A surface Co atom (bonded to 7 Si, and to Si of the adsorbate; 0.5 Å below the adsorbate-free surface's top heavy atom; one of 2 alike) beside reacted Si2H6 (split into SiH3 (on Co) and SiH3 (on Co and Si)) on Si-terminated bare CoSi2(111) surface (outermost trilayer Si-Co-Si) (at a coverage of 0.91/nm²) was studied in r2SCAN ΔSCF on r2SCAN+rVV10 geometries (remark: its lab check passed, but had no case like this; its calibration, in a metal, may not carry over; other products may be lower), where its Co 2p3/2 BE (vs. EF, one-point calibration to experiment) equals 778.55 eV.
A surface Co atom (bonded to 2 H and 9 Co; 0.1 Å above the adsorbate-free surface's top heavy atom) beside reacted Si2H6 (split into H4Si2 (on Co) and 2 × H (on Co)) on clean Co(0001) (at a coverage of 1.19/nm²) was studied in PBEsol ΔSCF on r2SCAN+rVV10 geometries (remark: its lab check passed, but had no case like this; its calibration, in a metal, may not carry over; other products may be lower; about the mean of a spin-split line), where its Co 2p3/2 BE (vs. EF, one-point calibration to experiment) equals 778.18 eV.